DFT results

With DFT (PBEsol), we obtain for Ga₂S₂Te (space group Cc) a polycrystalline shear wave velocity of 2.020 km/s and a Debye temperature from elastic wave velocities of 227.5 K. With PET-OMat-S (machine-learned potential), we obtain for Ti12Hf3In (space group Imm2) a polycrystalline shear wave velocity of 2.137 km/s and a Debye temperature from elastic wave velocities of 270.1 K. Calculations on LiAgCuTaTe4 (space group P222) with r2SCAN meta-GGA yield a polycrystalline shear wave velocity of 1.262 km/s and a Debye temperature from elastic wave velocities of 132.2 K. With PET-OMAD-S (machine-learned potential), we obtain for Zr₅NbPt₂ (space group P-4m2) a polycrystalline shear wave velocity of 2.359 km/s and a Debye temperature from elastic wave velocities of 295.0 K. With MACE-MPA-0 (machine-learned potential), we obtain for Ti₂Cr₂AlGa₁₁ (space group Fmm2) a polycrystalline shear wave velocity of 2.859 km/s and a Debye temperature from elastic wave velocities of 380.7 K. Calculations on CrAl2 (space group I41/amd) with DFT (PBEsol) yield a polycrystalline shear wave velocity of 4.287 km/s and a Debye temperature from elastic wave velocities of 586.0 K. With PET-MAD-S 1.6 (machine-learned potential), we obtain for K₂TeIBr₃ (space group Fmm2) a polycrystalline shear wave velocity of 1.238 km/s and a Debye temperature from elastic wave velocities of 122.3 K. With r2SCAN meta-GGA, we obtain for Nb₂Mn₃Al (space group P6₃/mmc) a polycrystalline shear wave velocity of 3.173 km/s and a Debye temperature from elastic wave velocities of 430.8 K. With DFT (PBEsol), we obtain for NiPtSi₂ (space group Pmn2₁) a polycrystalline shear wave velocity of 2.899 km/s and a Debye temperature from elastic wave velocities of 406.1 K. With SevenNet-l3i5 (machine-learned potential), we obtain for Cs₃KSc₂In₂O₈ (space group C2/m) a polycrystalline shear wave velocity of 2.741 km/s and a Debye temperature from elastic wave velocities of 357.3 K. Calculations on ZrTi5NbBi (space group Amm2) with DFT (PBEsol) yield a polycrystalline shear wave velocity of 2.341 km/s and a Debye temperature from elastic wave velocities of 297.8 K. With DFT (PBEsol), we obtain for CrRu₅Al₄ (space group P4/mmm) a polycrystalline shear wave velocity of 3.790 km/s and a Debye temperature from elastic wave velocities of 533.9 K.